SevenNet-0 (machine-learned potential) gives the cubic TmHg(110) surface in Pm-3m (7.8-Å-thick slab) an E_surf of 0.7 J m⁻².
MACE-MPA-0 (machine-learned potential) predicts that the orthorhombic Au2Ag3(010) surface in Immm (8.2-Å-thick slab) has an E_surf of 0.8 J m⁻².